Crystal  Symmetry  System  Method  Remark  Surface energy [J/m^2]
LaFe2Ge2  #139  (105) slab  r2SCAN  -  1.25
Mn6InSb  #187  (21-30) slab  r2SCAN  -  1.02
wurtz-stannite Ag2CdGeS4  -  (110) slab  r2SCAN  -  0.28
ScRuIr5SnB  #44  (101) slab  r2SCAN  -  2.25
Co3MnO8  #65  (110) slab  r2SCAN  -  1.42
NaCu3Te2  #160  (10-14) slab  r2SCAN+rVV10  may be polar  0.40
Nb2VTe4  P21/m  (10-1) surface  r2SCAN+rVV10  -  0.68
CsRb2TlAt4  #166  (01-12) slab  r2SCAN+rVV10  -  0.22